Simulation summary

When InAl3Ga2Te3Se3 in Cm is calculated with HSE06+D3(BJ), the computed band gap is 2.0 eV.
When a (110) film of Ta5Mo4Co (about 9 Å thick) is calculated with HSE06, the computed band gap is 0.0 eV.
When the (100) surface of CdHg4Se2Te3 in I-4m2 (4.5 Å film) is calculated with HSEsol, the computed band gap is 1.8 eV.
We ran HSE06 on the (11-20) surface plane of LaZnPS in R-3m, #166 (4.3 Å film) and found that its computed band gap is 2.5 eV.
When Sc6IrO12 in R-3 is calculated with PBEsol, the computed band gap is 0.3 eV.
When NbIrCuAl in F-43m, #216 is calculated with N12-SX, the computed band gap is 0.5 eV.
When the (010) surface plane of ZrPd$_2$Si$_2$ in Cmc2$_1$, #36 (16.8 Å film) is calculated with PBEsol, the computed band gap is 0.0 eV.
When ScTi3 in Pmmn is calculated with PBEsol, the computed band gap is 0.0 eV.
When Mg$_5$La$_2$Y in I4/mmm, #139 is calculated with PBEsol, the computed band gap is 0.0 eV.
We ran HISS on the (101) surface of Sc5RhPd4 in P4/mmm (12.8 Å film) and found that its computed band gap is 0.0 eV.
We ran r²SCAN on the (010) surface plane of GaAl$_3$P$_2$Sb$_2$ in Cm, #8 (8.2 Å film) and found that its computed band gap is 1.3 eV.
We ran mTASK on the (001) surface plane of BaCuAs in P2$_1$3, #198 (13.2 Å film) and found that its computed band gap is 1.5 eV.